{"formula": "rutile TiO₂", "case": "+1.5% biaxial strain in the (001) plane", "xc": "Buckingham (force field)", "remark": "without LO-TO splitting", "highest-frequency Γ mode without LO–TO splitting [cm^-1]": 827, "expt.": "unstrained TiO2 (rutile, P42/mnm): highest zone-centre phonon 826 cm⁻¹ (B2g, highest Raman-active mode)"}
{"formula": "HfVO4", "sg": "R-3m", "xc": "PET-OMat-S (machine-learned potential)", "remark": "without LO-TO splitting", "highest-frequency Γ mode without LO–TO splitting [cm^-1]": 577}